a free-standing (100) film of 6 cation layers cut from antipolar orthorhombic (Pbca) ZrO2, indexed on a 10.1 × 5.3 × 5.1 Å cell, with 2 × (O replaced by NH) on each face per 27 Å² cell by one-shot HSE06 on r²SCAN+rVV10 orbitals and geometries (remark: not checked against measurements; sensitive to the arrangement of H; the k-mesh can miss a band edge) → energy from the valence band maximum to the vacuum level (average of both surfaces) 6.25 eV, depth of the conduction band minimum below the vacuum level, averaged over both faces 1.57 eV, calculated band gap (counting any surface states) 4.7 eV
Pca2_1 HfO2 (001) slab in vacuum (6 cation layers), polar c axis, 1 O replaced by N on the positive surface and as many H⁺ adsorbed on the negative surface per 26 Å² cell by HSE06 on r²SCAN+rVV10 geometries (remark: not checked against measurements; sensitive to the arrangement of H; the k-mesh can miss a band edge) → ionization potential E_vac − E_VBM at the positively polarized surface 7.64 eV, E_vac − E_VBM at the negative polar surface 7.00 eV, electron affinity of the positive polar surface 2.90 eV, electron affinity E_vac − E_C on the side with negative bound polarization charge 2.26 eV, calculated band gap (counting any surface states) 4.7 eV